Relaxed structures from a DFT study of Fe on W's site at the 1/2⟨111⟩ 71° mixed dislocation in W (Im-3m)

They can include metastable forms and reference structures, such as a clean host or a free molecule. Learned potentials proposed many of the starting structures, and made any amorphous part.

The defect in the dipole's cell (FeW608, net moment 2.3 μB), relaxed in PBEsol with the first 411 atoms held:
609
Lattice="37.532 0 -0.4553 1.2473 31.2353 0.4388 0 0 8.1959" pbc="T T T"
W 36.922 8.81 -0.157
W 25.342 1.913 -0.13
W 33.29 2.059 -0.055
W 29.279 4.149 -0.1
W 21.42 4.219 -0.142
W 37.208 4.397 -0.07
W 25.363 6.362 -0.116
W 33.159 6.452 -0.11
W 17.566 6.561 -0.118
W 29.231 8.595 -0.12
W 21.526 8.669 -0.101
W 17.797 11.057 -0.054
W 37.399 0.061 0.01
W 13.908 8.953 -0.039
W 6.756 9.249 0.12
W 10.371 11.446 0.058
W 6.653 13.708 0.131
W 2.994 11.273 0.212
W 22.564 31.059 0.244
W 3.523 6.744 0.343
W 30.574 30.956 0.372
W 3.838 2.419 0.469
W 34.691 28.949 0.456
W 7.911 0.322 0.568
W 7.907 4.784 0.565
W 15.943 0.062 0.672
W 20.04 2.066 0.737
W 11.978 2.424 0.666
W 35.546 11.012 0.735
W 27.98 1.911 0.811
W 24.043 4.155 0.781
W 31.907 4.207 0.823
W 16.131 4.413 0.751
W 27.957 6.356 0.797
W 20.171 6.474 0.792
W 35.771 6.537 0.798
W 12.288 6.76 0.789
W 24.091 8.611 0.802
W 31.803 8.641 0.783
W 16.423 8.842 0.838
W 20.313 10.959 0.836
W 35.968 2.169 0.872
W 12.826 11.303 0.92
W 16.62 13.393 0.892
W 16.709 17.959 0.935
W 9.076 9.259 1.008
W 9.16 13.718 0.997
W 12.926 15.843 0.955
W 9.161 18.182 1.005
W 5.337 20.39 1.029
W 12.977 20.359 0.983
W 1.452 22.523 1.033
W 16.852 22.491 0.982
W 9.16 22.655 1.008
W 13.052 24.835 1.013
W 5.264 24.85 1.003
W 1.271 26.945 0.972
W 17.036 26.93 1.043
W 9.16 27.111 1.008
W 5.193 29.272 0.968
W 13.122 29.267 1.047
W 5.451 11.428 1.072
W 1.678 13.475 1.123
W 5.385 15.907 1.051
W 1.591 18.018 1.079
W 21.138 28.942 1.104
W 1.912 8.925 1.174
W 25.244 30.956 1.188
W 2.36 4.516 1.311
W 6.277 6.861 1.318
W 33.258 31.059 1.315
W 2.561 0.18 1.399
W 6.558 2.53 1.437
W 37.383 29.07 1.386
W 10.575 0.283 1.526
W 14.682 2.297 1.61
W 10.719 4.663 1.593
W 22.698 1.971 1.667
W 30.627 1.967 1.747
W 26.66 4.128 1.707
W 18.784 4.309 1.671
W 34.549 4.293 1.742
W 22.768 6.404 1.702
W 30.556 6.389 1.712
W 14.949 6.658 1.708
W 26.66 8.584 1.707
W 18.968 8.748 1.732
W 34.368 8.715 1.682
W 11.452 9.096 1.848
W 15.3 11.17 1.795
W 15.421 15.735 1.838
W 7.911 11.514 1.931
W 11.654 13.638 1.864
W 7.902 15.95 1.929
W 11.69 18.141 1.892
W 15.507 20.279 1.878
W 7.886 20.421 1.924
W 4.017 22.598 1.932
W 11.729 22.629 1.912
W 15.649 24.765 1.923
W 7.863 24.883 1.917
W 3.912 27.032 1.891
W 11.777 27.084 1.933
W 7.839 29.327 1.903
W 4.376 9.074 2.019
W 4.16 13.613 1.998
W 4.102 18.114 1.963
W 15.78 29.173 1.978
W 19.877 31.177 2.043
W 0.517 11.131 2.072
W 27.909 30.916 2.146
W 0.861 6.637 2.158
W 35.952 31.177 2.249
W 5.245 0.282 2.342
W 1.129 2.289 2.257
W 5.096 4.655 2.27
W 9.261 2.533 2.429
W 13.256 0.18 2.469
W 17.369 2.176 2.541
W 9.531 6.867 2.54
W 25.342 1.913 2.602
W 29.279 4.149 2.632
W 21.42 4.219 2.59
W 13.451 4.529 2.555
W 25.363 6.362 2.616
W 33.159 6.452 2.622
W 17.566 6.561 2.614
W 29.231 8.595 2.612
W 21.526 8.669 2.631
W 36.922 8.81 2.575
W 37.399 0.061 2.742
W 33.29 2.059 2.677
W 37.208 4.397 2.662
W 13.908 8.953 2.693
W 17.797 11.057 2.678
W 14.137 13.515 2.74
W 10.371 11.446 2.79
W 10.42 15.925 2.807
W 14.206 18.062 2.78
W 6.628 18.173 2.849
W 10.435 20.409 2.82
W 6.588 22.644 2.835
W 14.294 22.57 2.815
W 2.66 24.786 2.824
W 10.456 24.877 2.831
W 6.541 27.09 2.815
W 2.529 29.18 2.769
W 10.478 29.326 2.844
W 6.756 9.249 2.852
W 2.994 11.273 2.944
W 6.653 13.708 2.863
W 2.88 15.809 2.904
W 2.798 20.323 2.869
W 14.401 27.02 2.856
W 18.451 29.062 2.905
W 22.564 31.059 2.976
W 3.523 6.744 3.075
W 30.574 30.956 3.104
W 3.838 2.419 3.201
W 34.69 28.949 3.188
W 7.911 0.322 3.3
W 7.907 4.784 3.297
W 15.943 0.062 3.404
W 11.978 2.424 3.398
W 27.98 1.911 3.543
W 20.04 2.066 3.469
W 24.043 4.155 3.513
W 16.131 4.413 3.483
W 27.957 6.356 3.529
W 20.171 6.474 3.524
W 35.771 6.537 3.53
W 12.288 6.76 3.521
W 24.091 8.611 3.534
W 31.803 8.641 3.515
W 35.546 11.012 3.467
W 35.968 2.169 3.604
W 31.907 4.207 3.555
W 16.423 8.842 3.57
W 20.313 10.959 3.568
W 16.62 13.393 3.624
W 9.076 9.259 3.741
W 12.826 11.303 3.652
W 9.16 13.718 3.729
W 12.926 15.843 3.687
W 16.709 17.959 3.667
W 9.161 18.182 3.737
W 12.977 20.359 3.715
W 16.852 22.491 3.714
W 9.16 22.655 3.74
W 13.052 24.835 3.745
W 5.264 24.85 3.735
W 1.271 26.945 3.704
W 9.16 27.111 3.74
W 5.193 29.272 3.7
W 5.451 11.428 3.804
W 5.385 15.907 3.783
W 1.591 18.018 3.811
W 5.337 20.39 3.761
W 1.452 22.523 3.765
W 17.036 26.93 3.775
W 21.138 28.942 3.835
W 13.122 29.267 3.779
W 1.912 8.925 3.906
W 1.678 13.475 3.855
W 25.244 30.956 3.92
W 2.36 4.516 4.043
W 6.277 6.861 4.05
W 33.258 31.059 4.047
W 2.561 0.18 4.131
W 37.383 29.07 4.118
W 6.558 2.53 4.169
W 10.576 0.283 4.258
W 14.682 2.297 4.342
W 10.719 4.663 4.325
W 22.698 1.971 4.399
W 26.66 4.128 4.439
W 18.784 4.309 4.403
W 22.768 6.404 4.434
W 30.556 6.389 4.444
W 14.949 6.658 4.44
W 26.66 8.584 4.439
W 34.368 8.715 4.414
W 30.627 1.967 4.479
W 34.549 4.293 4.474
W 18.968 8.748 4.464
W 15.3 11.17 4.526
W 11.452 9.096 4.58
W 11.655 13.638 4.596
W 15.421 15.735 4.57
W 11.69 18.141 4.624
W 15.507 20.279 4.61
W 11.729 22.629 4.644
W 7.863 24.883 4.649
W 3.912 27.032 4.623
W 7.839 29.327 4.635
W 7.911 11.514 4.663
W 4.16 13.613 4.73
W 7.902 15.95 4.661
W 4.102 18.114 4.695
W 7.886 20.421 4.656
W 4.017 22.598 4.664
W 15.649 24.765 4.655
W 11.777 27.084 4.665
W 15.78 29.173 4.71
W 4.376 9.074 4.751
W 0.517 11.131 4.804
W 19.877 31.177 4.775
W 0.861 6.637 4.89
W 27.908 30.916 4.878
W 1.129 2.289 4.989
W 5.096 4.655 5.002
W 35.952 31.177 4.981
W 5.245 0.282 5.074
W 13.256 0.18 5.201
W 9.261 2.533 5.161
W 25.342 1.913 5.334
W 17.369 2.176 5.273
W 21.42 4.219 5.322
W 13.451 4.529 5.287
W 25.363 6.362 5.348
W 17.566 6.561 5.346
W 9.53 6.866 5.272
W 29.231 8.595 5.344
W 36.922 8.81 5.307
W 33.29 2.059 5.409
W 29.279 4.149 5.364
W 37.207 4.397 5.394
W 33.159 6.452 5.354
W 21.526 8.669 5.363
W 13.908 8.953 5.425
W 17.797 11.057 5.41
W 37.399 0.061 5.474
W 10.371 11.446 5.522
W 14.137 13.515 5.472
W 10.42 15.925 5.539
W 14.206 18.062 5.511
W 14.294 22.57 5.547
W 6.541 27.09 5.547
W 2.529 29.18 5.501
W 6.756 9.249 5.584
W 6.653 13.708 5.595
W 2.88 15.809 5.636
W 6.628 18.173 5.581
W 2.798 20.323 5.601
W 10.435 20.409 5.552
W 6.588 22.644 5.567
W 2.66 24.786 5.556
W 10.456 24.877 5.563
W 14.401 27.02 5.588
W 18.451 29.062 5.637
W 10.478 29.326 5.576
W 2.994 11.273 5.676
W 22.564 31.059 5.708
W 3.523 6.744 5.807
W 30.574 30.956 5.836
W 3.838 2.419 5.933
W 34.69 28.949 5.92
W 7.911 0.322 6.032
W 7.907 4.784 6.029
W 15.943 0.062 6.136
W 11.978 2.424 6.13
W 20.04 2.066 6.201
W 24.043 4.155 6.245
W 16.131 4.413 6.215
W 31.803 8.641 6.246
W 35.546 11.012 6.199
W 27.98 1.911 6.275
W 35.968 2.169 6.336
W 31.907 4.207 6.287
W 27.957 6.356 6.261
W 20.171 6.474 6.256
W 35.771 6.537 6.262
W 12.288 6.76 6.253
W 24.091 8.611 6.266
W 16.423 8.842 6.302
W 20.313 10.959 6.3
W 12.826 11.303 6.384
W 16.62 13.393 6.356
W 12.926 15.843 6.419
W 16.709 17.959 6.399
W 12.977 20.359 6.447
W 16.852 22.491 6.446
W 1.271 26.945 6.436
W 5.193 29.272 6.432
W 9.076 9.26 6.472
W 5.451 11.428 6.536
W 9.16 13.718 6.46
W 5.385 15.907 6.515
W 1.591 18.018 6.543
W 9.161 18.182 6.469
W 5.337 20.39 6.493
W 1.452 22.523 6.497
W 9.16 22.655 6.472
W 13.052 24.835 6.477
W 5.264 24.85 6.467
W 17.036 26.93 6.507
W 9.16 27.111 6.472
W 13.122 29.267 6.511
W 1.912 8.925 6.638
W 1.678 13.475 6.587
W 21.138 28.942 6.567
W 25.244 30.956 6.652
W 2.36 4.516 6.775
W 6.277 6.861 6.782
W 33.258 31.059 6.779
W 2.561 0.18 6.863
W 6.558 2.53 6.901
W 37.383 29.07 6.85
W 10.575 0.283 6.99
W 22.698 1.971 7.132
W 14.682 2.297 7.074
W 18.784 4.309 7.135
W 10.719 4.663 7.057
W 34.368 8.715 7.146
W 30.627 1.967 7.211
W 26.66 4.128 7.171
W 34.549 4.293 7.206
W 22.768 6.404 7.166
W 30.556 6.389 7.176
W 14.949 6.658 7.172
W 26.66 8.584 7.171
W 18.968 8.748 7.196
W 11.452 9.096 7.312
W 15.3 11.17 7.259
W 11.654 13.638 7.328
W 15.421 15.735 7.302
W 15.507 20.279 7.342
W 7.911 11.514 7.395
W 7.902 15.95 7.393
W 4.102 18.114 7.427
W 11.69 18.141 7.356
W 7.886 20.421 7.388
W 4.017 22.598 7.396
W 11.729 22.629 7.376
W 15.649 24.765 7.387
W 7.863 24.883 7.381
W 3.912 27.032 7.355
W 11.777 27.084 7.397
W 15.78 29.173 7.442
W 7.839 29.327 7.367
W 4.376 9.074 7.483
W 0.517 11.131 7.536
W 4.16 13.613 7.462
W 19.877 31.177 7.507
W 0.861 6.637 7.622
W 27.909 30.916 7.61
W 1.129 2.289 7.721
W 5.096 4.655 7.734
W 35.952 31.177 7.713
W 5.245 0.282 7.806
W 13.256 0.18 7.933
W 9.261 2.532 7.893
W 17.369 2.176 8.005
W 13.451 4.529 8.019
W 9.531 6.866 8.004
W 14.137 13.515 8.204
W 14.206 18.062 8.244
W 2.529 29.18 8.234
W 10.42 15.925 8.271
W 6.628 18.173 8.313
W 2.798 20.323 8.333
W 10.435 20.409 8.284
W 6.588 22.644 8.299
W 14.294 22.57 8.279
W 2.66 24.786 8.288
W 10.456 24.877 8.295
W 14.401 27.02 8.32
W 6.541 27.09 8.279
W 10.478 29.326 8.308
W 2.88 15.809 8.368
W 18.451 29.062 8.369
W 33.021 10.918 -0.154
W 36.724 13.342 -0.213
W 25.386 10.832 -0.106
W 29.19 13.07 -0.134
W 21.615 13.179 -0.065
W 26.284 24.359 0.179
W 22.371 26.708 0.159
W 26.561 28.704 0.285
W 30.722 26.579 0.445
W 35.297 20.108 0.644
W 34.956 24.6 0.557
W 35.43 15.556 0.69
W 31.649 17.633 0.72
W 31.431 22.159 0.696
W 27.934 10.82 0.79
W 24.131 13.101 0.822
W 31.716 13.127 0.752
W 27.918 15.297 0.787
W 24.177 17.608 0.848
Fe 27.91 19.695 0.786
W 20.402 15.506 0.875
W 20.527 20.07 0.919
W 24.382 22.138 0.867
W 20.874 24.58 1.005
W 25.103 26.572 1.121
W 29.26 28.705 1.278
W 29.546 24.364 1.393
W 33.458 26.721 1.404
W 37.802 20.227 1.524
W 33.9 22.312 1.541
W 37.58 24.7 1.461
W 34.228 13.223 1.636
W 37.919 15.685 1.57
W 34.135 17.765 1.592
W 30.336 19.807 1.634
W 22.844 10.882 1.73
W 30.482 10.85 1.685
W 26.66 13.061 1.71
W 30.432 15.336 1.664
W 26.671 17.54 1.71
W 26.754 21.948 1.689
W 19.112 13.28 1.779
W 22.898 15.4 1.758
W 19.204 17.847 1.822
W 23.003 19.936 1.794
W 19.401 22.396 1.876
W 23.533 24.475 1.924
W 19.69 26.825 1.963
W 23.844 28.813 2.049
W 27.912 26.445 2.149
W 31.98 28.818 2.246
W 36.143 26.84 2.33
W 36.427 22.427 2.417
W 32.294 24.49 2.373
W 36.725 13.342 2.519
W 32.936 15.433 2.543
W 36.624 17.899 2.473
W 32.81 19.966 2.502
W 25.385 10.831 2.626
W 33.021 10.918 2.578
W 29.191 13.069 2.598
W 25.402 15.318 2.64
W 29.157 17.549 2.573
W 25.471 19.789 2.641
W 29.062 21.97 2.591
W 21.615 13.179 2.666
W 17.912 15.62 2.723
W 21.69 17.726 2.705
W 18.026 20.183 2.768
W 21.918 22.285 2.752
W 18.255 24.677 2.831
W 26.286 24.36 2.901
W 22.372 26.709 2.892
W 26.561 28.703 3.017
W 30.721 26.579 3.177
W 34.955 24.6 3.289
W 35.429 15.556 3.422
W 31.654 17.629 3.45
W 35.294 20.107 3.374
W 31.437 22.164 3.43
W 27.934 10.82 3.522
W 31.716 13.127 3.484
W 27.919 15.295 3.517
W 27.912 19.725 3.496
W 24.133 13.102 3.554
W 20.402 15.506 3.607
W 24.173 17.604 3.581
W 24.377 22.14 3.593
W 20.525 20.069 3.651
W 20.874 24.579 3.737
W 25.105 26.57 3.854
W 29.26 28.706 4.01
W 29.534 24.367 4.128
W 33.457 26.72 4.136
W 37.58 24.7 4.193
W 37.919 15.685 4.302
W 34.137 17.765 4.324
W 37.803 20.226 4.256
W 33.902 22.311 4.274
W 30.482 10.851 4.418
W 26.659 13.06 4.442
W 34.227 13.223 4.368
W 30.43 15.34 4.394
W 26.665 17.528 4.447
W 30.359 19.809 4.375
W 26.747 21.97 4.434
W 22.844 10.882 4.462
W 19.112 13.28 4.511
W 22.897 15.398 4.49
W 23.006 19.936 4.524
W 19.204 17.847 4.554
W 19.401 22.396 4.608
W 23.535 24.476 4.655
W 19.691 26.825 4.695
W 23.843 28.813 4.78
W 27.912 26.448 4.882
W 31.98 28.817 4.978
W 36.427 22.427 5.148
W 32.293 24.491 5.106
W 36.143 26.84 5.062
W 36.623 17.898 5.204
W 32.815 19.965 5.238
W 33.021 10.918 5.31
W 29.191 13.069 5.33
W 36.724 13.342 5.251
W 32.937 15.432 5.275
W 29.161 17.537 5.32
W 29.062 21.98 5.332
W 25.386 10.832 5.358
W 21.616 13.18 5.398
W 25.405 15.322 5.374
W 21.689 17.726 5.438
W 25.459 19.792 5.39
W 17.912 15.62 5.455
W 18.027 20.182 5.501
W 21.918 22.284 5.484
W 26.297 24.362 5.641
W 18.256 24.677 5.563
W 22.371 26.708 5.623
W 26.56 28.704 5.749
W 30.719 26.577 5.909
W 34.956 24.6 6.021
W 35.298 20.107 6.107
W 31.715 13.129 6.216
W 35.429 15.556 6.154
W 31.653 17.63 6.183
W 31.437 22.161 6.165
W 27.934 10.82 6.254
W 24.132 13.101 6.286
W 27.918 15.294 6.251
W 20.402 15.506 6.34
W 24.172 17.604 6.314
W 27.906 19.725 6.271
W 24.376 22.144 6.329
W 20.53 20.07 6.385
W 20.874 24.58 6.469
W 25.104 26.571 6.586
W 29.26 28.705 6.742
W 29.545 24.365 6.867
W 37.58 24.7 6.925
W 33.457 26.721 6.867
W 37.919 15.685 7.034
W 37.804 20.227 6.988
W 33.902 22.312 7.006
W 30.482 10.85 7.149
W 34.228 13.222 7.1
W 30.433 15.335 7.129
W 34.136 17.765 7.057
W 30.348 19.806 7.123
W 22.844 10.882 7.194
W 26.659 13.061 7.174
W 19.112 13.28 7.243
W 22.898 15.399 7.223
W 26.67 17.54 7.194
W 26.747 21.96 7.174
W 19.203 17.848 7.285
W 23.011 19.937 7.261
W 19.401 22.396 7.339
W 23.534 24.475 7.388
W 19.69 26.826 7.427
W 23.843 28.813 7.513
W 27.912 26.445 7.615
W 31.979 28.818 7.71
W 32.296 24.49 7.838
W 36.143 26.84 7.794
W 36.624 17.898 7.937
W 36.427 22.428 7.881
W 32.935 15.434 8.008
W 32.817 19.965 7.968
W 25.403 15.318 8.104
W 29.156 17.549 8.057
W 25.482 19.79 8.131
W 29.055 21.958 8.077
W 17.912 15.62 8.187
W 21.69 17.726 8.17
W 18.027 20.183 8.233
W 21.92 22.285 8.217
W 18.256 24.677 8.295
